First-principles data

Calculations on Lu2O2(SO4) (I-42m) with PBE yield a volume of 12.4 Å³/atom.

Calculations on a (001)-oriented surface of BaMg₂Ge₂ (I4/mmm, no. 139) with r²SCAN yield a work function of 2.43 eV.

Calculations on (CH3)2Si[N(CH3)2]2 at T = 200 °C with B3LYP-D3(BJ) yield a saddle energy on oxide of 0.30 eV and a reaction energy on oxide of -0.85 eV.

With HSE06+D3, we obtain for ThNBr (P4/nmm) a net moment of 0.00 μB/atom.